Y2SnN (10-10) surface [P6_3/mmc, No. 194], 15.1 Å thin film by LDA => work function 3.40 eV
CsCl-type LuCd (110) surface [Pm-3m, No. 221], 15.3 Å thin film by rev-vdW-DF2 => work function 3.85 eV
Fe2ZrSi2 (100) surface [I4/mmm, No. 139], 7.6 Å thin film by PBEsol => work function 4.68 eV
Rh3Al4 (10-11) surface [R-3m, No. 166], 10.7 Å thin film by HSE06 => work function 4.14 eV
Ta3Ag2, slab model of the (110) surface, about 7 Å thick, with cadmium in place of the outermost silver by r2SCAN => work function 4.58 eV
hexagonal Laves phase Be2Re (10-10) surface, 11.3 Å thin film by r2SCAN => work function 4.58 eV
CaMg3Zn (010) surface [P2_1/m, No. 11], 4.3 Å thin film by PBEsol => work function 3.18 eV
La3ZnIn2 (11-20) surface [P-3m1, No. 164], 8.1 Å thin film by LDA => work function 3.55 eV
niobium diphosphide (010) surface [C2/m, No. 12], 8.1 Å thin film by vdW-DF3-opt2 (remark: doubtful) => work function 4.76 eV
Pt2Ni5 (100) surface [C2/m, No. 12], 11.9 Å thin film by r2SCAN => work function 4.84 eV
cobalt metal (10-11) surface [P6/mmm, No. 191], 9.8 Å thin film by PBEsol => work function 5.03 eV [observed: Co (phase not stated): work function = 5 eV (clean surface in vacuum)]
LaRhIn2 [Cmcm], (001) surface, 11.9 Å film by optB88-vdW => work function 4.08 eV
BaIn4Bi2 (100) surface [P4_2/mnm, No. 136], 9.1 Å thin film by LDA => work function 4.07 eV
Mg3Ga [R-3m], (10-11) surface, 10.4 Å film by LDA (remark: doubtful: the cells may differ in a second way, such as a distortion that only some of them made, so their differences needn't come from the stated change) => work function 3.88 eV
Nb2Se (100) surface [C2/m, No. 12], 20.8 Å thin film by vdW-DF-cx => work function 3.76 eV
La3GeS2 (010) surface [Immm, No. 71], 8.9 Å thin film by PBEsol => work function 2.93 eV